Formula; Space group; Case; Theory; Remark; Result
Int2 of Hf-O bond breaking in HfF3-OHf(OH)3 by H2O2 in aqueous solution (cluster model of HfO2, O-O bond of the reagent kept); -; "3 further explicit waters, etchant at 1 mol/L, a path on which the metal first binds the new group; at this point: with the bond whole and a new group other than water on the metal"; B3LYP-D4/C-PCM; -; d(Hf–O) for the bond to the leaving group 2.176 Å
amorphous In-Ga-Zn-O (In:Ga:Zn = 1:2:1); -; "O vacancy holding one H (charge 0; as H on metal; the missing O was bonded to 1 In, 2 Ga and 1 Zn; nearest metals Ga at 1.8 Å, In at 1.9 Å, Zn at 2.6 Å, Ga at 2.6 Å and In at 3.6 Å)"; r2SCAN; "not checked against measurements; a learned potential made the glass; this form is never the stable one in HSE06"; "standard deviation of the full EPR spectrum due to In, Ga and H hyperfine splittings 131.7 mT; standard deviation of the full EPR spectrum due to In, Ga and H hyperfine splittings excluding the largest-contributing nucleus 69.1 mT; spin delocalization (participation ratio, fraction of the ~170-atom cell) 0.046"
baddeleyite (ZrO2); -; point defect Mg_Zr, total magnetic moment 1 μB for q = +1 and 0 μB for q = 0; DD-r2SCAN; "the same atoms are lower as another defect; from an extrapolated curve; such values missed their lab check"; "relaxation energy in charge state +1, from the equilibrium geometry of charge state 0 1.23 eV; electron–phonon coupling strength (Huang–Rhys factor) in charge state +1, from the geometry of charge state 0 28"
hydroxylated α-phase Al2O3(0001) at 15.3 bridging OH per nm²; -; reaction O-H* + Ga(NMe2)3 → O-Ga(NMe2)2* + HNMe2 (first ligand exchange), computational cell spanning 1.37 nm^2; r2SCAN+rVV10; not checked against measurements; "reactant adsorption energy (negative if bound) -1.72 eV; E_rxn at the preferred site among those considered (non-interacting reactants to non-interacting products) -1.41 eV"
glassy LaAlO3; -; reaction Al-O + NH3 → Al-NH2 + H-O of one molecule with one Al-O bond, one representative site: d(Al–O) = 1.79 Å, attacked Al neighbors 4 O, leaving O neighbors 2 Al + 1 La, ∠Al–O–X = 93°, 126° from this bond; r2SCAN+rVV10; "barely checked against measurements; a learned potential made the glass; other bonds change too; probably about 0.2 eV too low, to judge by coupled cluster on molecules; the search is unsure in glasses with a metal; includes the molecule's move from another atom, where it may react more easily; the attacked bond doesn't fully break"; activation barrier ΔE‡ referenced to the molecule's most stable precursor state at the bond 1.24 eV
amorphous In-Ga-Zn-O (In:Ga:Zn = 4:1:1); -; "O atom (bonded to 2 In and 1 Ga; 3.13 Å from the defect) at an O vacancy holding one H (charge -1; as H on metal; the missing O was bonded to 4 In; nearest metals In at 1.8 Å, In at 2.1 Å, In at 2.5 Å, In at 2.5 Å and Ga at 3.4 Å)"; r2SCAN; "not checked against measurements; a learned potential made the glass; it may ionize in a larger cell; metals trap two of the electrons, and in HSE06 such forms are almost never as stable as charge +1; without the cell's charged background, about 0.2 eV higher per unit of positive charge; with the core hole its sign may differ"; "initial-state oxygen 1s core-electron binding energy minus its mean value in the film without defects 0.37 eV; O 1s binding energy shift without final-state effects, relative to the same atom in the absence of the defect 0.02 eV"
TiAl3; No. 139; vacancy-mediated Ru diffusion, starting from Ru_Al + V_Al, lowest-energy pair with Ru moved to the Ti site; PBEsol on r2SCAN geometries; "not checked against measurements; the host rearranges differently round the pair and the lone vacancy"; impurity–vacancy binding energy (positive if attractive) 0.81 eV
interfacial V at coincident Mo(001)/TiN(001); -; 1 solute per 0.79 nm², 8:9 surface unit cell match, twist angle 45°, TiN strain -0.7% and -0.7%; r2SCAN; "not checked against measurements; an idealized interface, with no sites tried inside the TiN"; free-surface segregation energy of a solute from a substitutional site in bulk Mo to the TiN fracture surface (negative if bound) 3.20 eV